Calculated properties

| Formula | Space group | System | Functional | Remark | Result |
|---|---|---|---|---|---|
| ZnEt2 adsorbed on bare Cu(110) | - | 0.93 intact molecules per nm² | rev-vdW-DF2 | - | shortest bond from adsorbate Zn to surface Cu 2.47 Å |
| initially bare α-MoO3(010), after adsorbing 7.0 HBr per nm² | - | 1.29 nm² cell | r2SCAN+rVV10 | a rebuilt layer, which a real surface needn't reach; the slab may be too thin | shift of the vacuum level from the unmodified surface (against the potential deep in the slab) -1.37 eV |
| amorphous oxide of In and Zn in the atomic ratio 1:5 | - | Zn atom (bonded to 4 O; 2.68 Å from the defect) at interstitial H (charge +1; as a hydroxyl; nearest metals Zn at 2.2 Å, Zn at 2.4 Å, Zn at 2.6 Å, Zn at 2.7 Å and In at 2.8 Å) | r2SCAN | such values missed their lab check; a learned potential made the glass; the sign means little, as η is near 1 | quadrupole coupling C_Q of ⁶⁷Zn 12.9 MHz; field-gradient asymmetry η 0.97 |
| beta-Si3N4 | P63/m | Ge on Si's site next to Hf on Si's site, charge -1, spin 1/2, about C1 symmetry, nucleus: Si with 4 N at 1.65 to 1.75 Å, 3.06 Å from the atom with the most spin | HSE06 | this charge is never the stable one; the isotropic part lacks core polarization | principal ²⁹Si hyperfine value (smallest in size) -58.0 MHz; principal ²⁹Si hyperfine value (middle in size) -58.3 MHz; principal ²⁹Si hyperfine value (largest in size) -67.0 MHz |
| W$_{2}$C | P$\bar{3}$1m, #162 | potassium diffusion by exchange with a vacancy, W sublattice, paired with V_W, rich limits at the elemental references or the onset of spontaneous vacancy formation, other compounds not considered | RPBE on r2SCAN geometries | the same calculation in r2SCAN missed its lab check; diffusion in real samples may be far faster | activation energy of diffusion with equilibrium vacancies (W-rich) 4.01 eV; activation energy of diffusion with equilibrium vacancies (C-rich) 3.96 eV |
| ferroelectric Pca21-phase Hf$_{0.5}$Zr$_{0.5}$O$_{2}$ with uncompensated V_O (3.12% of O sites) | - | Hf$_{16}$Zr$_{16}$O$_{62}$ SQS supercell, one configuration, matched to the polar phase's (111) plane at 0% biaxial strain, own lowest-energy orientation | r2SCAN+rVV10 | - | mean Bader charge of Hf 2.71 e; mean Bader charge of Zr 2.55 e; mean Bader charge of O -1.36 e |
| silicon interstitial in amorphous Ru$_{80}$P$_{20}$ | - | relaxed from the largest voids, site-averaged | r2SCAN | this method missed its lab check; a learned potential made the glass; some hops end in hardly any well; other atoms move most in some hops; single hops understate the barrier to diffusion | barrier of the easiest single hop 0.83 eV |
| HfZrO$_{4}$ | Pc, #7 | fluorine–lanthanum complex ($\mathrm{F_{O}}$–$\mathrm{La_{Hf}}$), polar orthorhombic, layer-by-layer Hf/Zr ordering on (001), defect charge -1, total spin 1/2, O site (nearest neighbors: 1 Hf + 2 Zr, avg. 2.11 Å), defect point group ≈ C1 | HSE06 | - | net spin on all the F atoms 0.01 electrons; net spin on all the Hf atoms 0.14 electrons; net spin on all the La atoms 0.00 electrons; net spin on all the O atoms 0.31 electrons; net spin on all the Zr atoms 0.53 electrons |
| the reaction Rh(hfac)(CO)2* → Rh(CF3C(O)CC(CF3)O)(CO)2* + H* on Rh(211) precovered with 10.1 H per nm² | - | 1.78 nm² cell, hfac: hexafluoroacetylacetonate | r2SCAN+rVV10//rev-vdW-DF2 | the same calculation in rev-vdW-DF2 missed its lab check on clean surfaces' barriers; the barrier may be far too high, as the path may not begin at the reactant's lowest pose; the slab's lower magnetic state isn't used | activation barrier from the adsorbed reactant 1.48 eV; energy of the transition state relative to the gas-phase reactant -2.39 eV |
| Ag/o-Hf$_{0.5}$Zr$_{0.5}$O$_{2}$/Ag stack in short circuit ((001)-oriented Pca2_1 film, (111)-oriented metal) | - | t$_{FE}$ = 8 cation layers, ordered alloy, Ag (FCC) strained to match the FE, single domain, abrupt metal/FE interfaces, P = 0 for cubic fluorite | PBEsol on r2SCAN+rVV10 geometries | the same calculation in HSE06 missed its lab check | electron barrier (interface that the polarization points toward) 2.03 eV; hole barrier (interface that the polarization points toward) 2.01 eV |
| RhSi | Pnma, #62 | zinc diffusion by exchange with a vacancy, at a Si lattice site with a paired Si vacancy, cell axes ordered b < a < c | RPBE on r2SCAN geometries | not checked against measurements | solute-vacancy binding energy (positive if they attract) 0.16 eV |
| AlF$_{2}$ adspecies on the Al termination of Ni$_{2}$Al$_{3}$(10$\bar{1}$1) | - | - | rev-vdW-DF2 | - | shortest bond from adsorbate Al to surface Al 2.61 Å; shortest bond from adsorbate F to surface Al 1.86 Å; longest Al-F bond length within the adsorbate 1.87 Å |
| monoclinic HfO$_{2}$ | - | indium–tin complex ($\mathrm{In_{Hf}}$–$\mathrm{Sn_{Hf}}$), charge 0, spin 1/2, about C1 symmetry, nucleus: O with 3 Hf at 2.04 to 2.19 Å, 2.68 Å from the atom with the most spin | PBEsol on HSE06 geometries | a lower, rearranged state exists | isotropic ¹⁷O hyperfine coupling a -7.21 MHz; axial ¹⁷O hyperfine coupling b (A∥ = a + 2b) -13.1 MHz; net spin on the atom (in its Voronoi cell) 0.084 electrons |
| gaseous GeCl2(PMe3) | - | name: dichloro(trimethylphosphine)germanium | binary-encounter-Bethe (BEB) theory on G0W0 levels//ωB97X-D3(BJ) | not checked against measurements | electron-impact ionization rate coefficient (Maxwellian electrons, kT = 2 eV) 9.3e-16 m³/s; electron-impact ionization rate coefficient (Maxwellian electrons, kT = 3 eV) 6.7e-15 m³/s; electron-impact ionization rate coefficient (Maxwellian electrons, kT = 5 eV) 4e-14 m³/s; electron-impact ionization rate coefficient (Maxwellian electrons, kT = 10 eV) 1.9e-13 m³/s |
| zincblende GaAs | - | niobium incorporated on the gallium sublattice ($\mathrm{Nb_{Ga}}$), total magnetic moment 1 μB for q = +1 and 2 μB for q = 0 | HISS | such values missed their lab check | relaxation energy (charge +1, from the geometry of charge 0) 0.12 eV; Huang Rhys factor (charge +1, from the geometry of charge 0) 5.5; effective phonon energy (charge +1, along the +1/0 configuration coordinate) 21 meV; relaxation energy (charge 0, from the geometry of charge +1) 0.12 eV; Huang Rhys factor (charge 0, from the geometry of charge +1) 5.4; effective phonon energy (charge 0, along the +1/0 configuration coordinate) 22 meV |
| N-doped monoclinic Hf$_{0.5}$Zr$_{0.5}$O$_{2}$ (P21/c) with N on 3.12% of anion sites and charge-compensating vacancies on 1.56% of O sites | - | Hf$_{16}$Zr$_{16}$O$_{61}$N$_{2}$ SQS supercell, one configuration, matched to the polar phase's (111) plane at +2% biaxial strain, own lowest-energy orientation | r2SCAN | not checked against measurements | energy relative to the polar Pca21 film -21.9 meV per formula unit |
| gaseous NbH3F2 | - | - | ωB97X-D3(BJ) | - | dipole moment 0.91 D |
| crystalline InGaZnO$_{4}$ (R3m) at a substitutional Sn doping level of 3.1×10²¹/cm³ (Zn-site fraction 25%) | - | Ga and Zn ordered into separate layers, periodic C$_{1h}$ impurity centers in the neutral charge state, lattice vectors from r2SCAN before doping, SOC off | TASK on r2SCAN geometries | not checked against measurements; the host is distorted throughout the cell; another form is close in energy, and other methods may prefer it | theoretical mean energy of the Sn s level in the gap (above the valence band edge) 2.64 eV; theoretical bottom of the Sn s level in the gap (above the valence band edge) 2.16 eV; theoretical top of the Sn s level in the gap (above the valence band edge) 2.88 eV; filling of the Sn s level in the gap 100 %; share on Sn of the Sn s level in the gap 31 % |
| atomic Cl adsorbed on Si-terminated NiSi2(111) precovered with 7.8 H per nm² | - | 1.15 nm² cell | optB88-vdW//rev-vdW-DF2 | the same calculation in rev-vdW-DF2 missed its lab check on clean surfaces | adsorption energy (negative if bound) -3.06 eV; change in adsorption energy from the clean surface (positive if weaker) 0.51 eV |
| InGaZnO$_{4}$ | P2/m, #10 | lithium–silicon complex ($\mathrm{Li_{Zn}}$–$\mathrm{Si_{Ga}}$), ordered cation arrangement, net magnetization 1 μB (q = +1), 0 μB (q = 0) | HSE06 | such values missed their lab check | effective phonon energy (charge +1, along the +1/0 configuration coordinate) 24 meV; relaxation energy (charge 0, from the geometry of charge +1) 1.42 eV; Huang Rhys factor (charge 0, from the geometry of charge +1) 42; effective phonon energy (charge 0, along the +1/0 configuration coordinate) 30 meV; emission width at 0 K (electron capture at charge +1) 0.46 eV |
| gaseous Bi(NMe2)2 | - | name: bis(dimethylamido)bismuth | binary-encounter-Bethe (BEB) theory on G0W0 levels//ωB97X-D3(BJ) | not checked against measurements | total electron-impact ionization cross section at 8 eV 0.345 Å²; total electron-impact ionization cross section at 10 eV 1.40 Å²; total electron-impact ionization cross section at 12 eV 2.75 Å²; total electron-impact ionization cross section at 15 eV 5.21 Å²; total electron-impact ionization cross section at 20 eV 10.3 Å²; total electron-impact ionization cross section at 30 eV 17.3 Å² |
| 4H-SiC | P6$_{3}$mc, #186 | carbon–magnesium complex ($\mathrm{C_{Si}}$–$\mathrm{Mg_{Si}}$), 4H polytype, charge 0, spin 1, on the hexagonal site of Si and the quasi-cubic site of Si, about C1 symmetry, nucleus: C with 3 Si at 1.85 Å and 1 Mg at 2.17 Å, 3.15 Å from the atom with the most spin | r2SCAN on HSE06 geometries | the ground state is unsure; in a test radical the isotropic part was over 25% off the all-electron value | isotropic ¹³C hyperfine coupling a 30.9 MHz; axial ¹³C hyperfine coupling b (A∥ = a + 2b) 20.2 MHz |
| amorphous In-Ga oxide (In:Ga = 1:5) | - | O atom (bonded to 3 Ga at 1.88 to 1.95 Å) (the lower in coupling of 2 such), defect-free, quenched sample 8 | HSE06 on r2SCAN geometries | such values missed their lab check; a learned potential made the glass | quadrupole coupling C_Q of ¹⁷O 4.68 MHz |
| CoCl$_{2}$(10$\bar{1}$4) with one added CoCl$_{2}$ unit | - | reaction Co(HCOO)* + Cl* + HCOOH(g) → Co(HCOO)2* + HCl(g) at the added Co atom (originally bonded to 4 Cl), 1.49 nm² surface cell | rev-vdW-DF2//r2SCAN+rVV10 | not checked against measurements; its electronic state is in doubt | reaction energy of the ligand's uptake 0.04 eV |